Computed values

| Compound | Symmetry | experiment | Theory | G [GPa] | E-modulus [GPa] | Lateral contraction ratio ν | Theoretical density [g/cm3] | Bulk modulus under hydrostatic loading [GPa] | AU |
|---|---|---|---|---|---|---|---|---|---|
| Zr2NiIr | Pmn21 | - | DFT (r2SCAN) | 38.0 | 106 | 0.39 | 10.2 | 158 | 1.2 |
| NbVSb4 | Cm | - | DFT (r2SCAN) | 70.0 | 165 | 0.18 | 7.96 | 84.9 | 0.44 |
| LaFe6Al6 | Immm | - | DFT (r2SCAN) | 77.3 | 188 | 0.22 | 5.50 | 111 | 0.50 |
| Sr2Ga2Sn3 | C2/m | - | DFT (r2SCAN) | 22.7 | 58.1 | 0.28 | 5.84 | 43.0 | 1.6 |
| ZrNi2Zn | Fm-3m | - | DFT (r2SCAN) | 44.1 | 121 | 0.37 | 8.22 | 160 | 0.56 |
| Y2InB2 | Cmmm | - | DFT (r2SCAN) | 59.6 | 144 | 0.21 | 5.67 | 78.6 | 0.85 |
| MgAuF6 | R-3 | - | DFT (r2SCAN) | 25.3 | 60.9 | 0.20 | 5.48 | 31.4 | 3.3 |
| W3MoSe4S4 | P-6m2 | - | r2SCAN+rVV10 | 39.9 | 96.6 | 0.21 | 7.81 | 40.0 | 5.3 |
| CsFeBP2O8(OH) | P21/c | - | r2SCAN+U | 29.6 | 72.9 | 0.23 | 3.46 | 35.8 | 2.4 |
| MgIn6Ga | P4/mmm | - | DFT (r2SCAN) | 8.2 | 23.2 | 0.41 | 6.68 | 45.0 | 0.43 |
| Sr2Pd4Ge3Si | P-4m2 | - | DFT (r2SCAN) | 35.2 | 93.8 | 0.33 | 7.22 | 92.7 | 0.67 |
| AgAlS2 | Pna21 | AgAlS2 (chalcopyrite, I-42d): density 3.94 g/cm³ | DFT (r2SCAN) | 21.0 | 57.2 | 0.36 | 3.88 | 68.8 | 0.21 |
| MgNiPt2O6 | Cmmm | - | r2SCAN+U | 80.5 | 215 | 0.34 | 8.93 | 217 | 1.3 |
| SrMoO3 | P21/m | SrMoO3 (cubic perovskite, Pm-3m): shear modulus 70 GPa; SrMoO3 (perovskite, Pm-3m): density 6.12 g/cm³ (from unit-cell volume) | r2SCAN+U | 75.9 | 199 | 0.31 | 5.99 | 176 | 0.30 |
| BaCaPd2In4 | Amm2 | - | DFT (r2SCAN) | 25.6 | 66.1 | 0.29 | 7.13 | 49.9 | 0.83 |
| MnZr2TaO8 | C2/m | - | r2SCAN+U | 96.1 | 249 | 0.29 | 6.27 | 199 | 1.5 |
| Ag2AuSn2 | P-1 | - | DFT (r2SCAN) | 16.1 | 44.7 | 0.39 | 9.77 | 64.6 | 1.2 |
| SrCa3Ni | Pm-3m | - | DFT (r2SCAN) | 13.8 | 34.8 | 0.26 | 2.44 | 24.1 | 0.05 |
| Au4Al3 | I4/mmm | - | DFT (r2SCAN) | 36.0 | 98.9 | 0.37 | 12.5 | 126 | 1.9 |
| ScCoNiSi2 | I-4m2 | - | DFT (r2SCAN) | 85.3 | 216 | 0.27 | 5.32 | 154 | 0.09 |
| Ca6Mg5Al2Si11O36 | P1 | - | DFT (r2SCAN) | 76.3 | 189 | 0.24 | 3.30 | 118 | 0.31 |
| Na4Cr3UO14 | P-1 | - | DFT (r2SCAN) | 15.8 | 40.6 | 0.28 | 3.73 | 29.8 | 1.1 |
| orthorhombic CaBi4Ti4O15 | - | - | DFT (r2SCAN) | 58.8 | 146 | 0.24 | 7.19 | 91.5 | 0.55 |
| LuCuSn | P63mc | - | DFT (r2SCAN) | 61.2 | 149 | 0.22 | 9.69 | 87.8 | 0.14 |
| CaMg4Ge3 | P4/mmm | - | DFT (r2SCAN) | 35.4 | 87.4 | 0.23 | 3.37 | 54.8 | 0.27 |
| Ni3In2Sn | P6/mmm | - | DFT (r2SCAN) | 53.2 | 139 | 0.31 | 8.55 | 121 | 0.25 |
| Ba3S4I2 | C2/c | - | r2SCAN+rVV10 | 15.3 | 40.0 | 0.30 | 4.45 | 33.6 | 0.23 |
| cubic antiperovskite Mn3InN | - | - | DFT (r2SCAN) | 62.7 | 156 | 0.25 | 7.09 | 103 | 0.00 |
| ScIrGa4Al | P4/mmm | - | DFT (r2SCAN) | 51.0 | 132 | 0.30 | 7.59 | 110 | 0.52 |
| Ca3Au2As | P-3m1 | - | DFT (r2SCAN) | 23.4 | 60.8 | 0.30 | 6.90 | 50.0 | 0.15 |
| ScRuSi | P-62m | - | DFT (r2SCAN) | 109 | 269 | 0.24 | 6.28 | 168 | 0.21 |
| half-Heusler VCoSn | F-43m | - | DFT (r2SCAN) | 63.5 | 169 | 0.33 | 7.94 | 163 | 0.47 |